Computed values

Q: What does DFT (r2SCAN) give for Cu3FeSe4 [P-43m]?
A: The largest atomic moment is 3.09 μB, the magnetisation is 0.21 T, the size of the spin polarisation at Fermi level is 94 % and the lead of parallel spins over the best other order is 35 meV per magnetic atom.

Task: estimate the DFT (r2SCAN) result for PaOTe [P4/nmm].
Answer: largest atomic moment 0.78 μB, magnetisation 0.17 T and size of the spin polarisation at Fermi level 77 %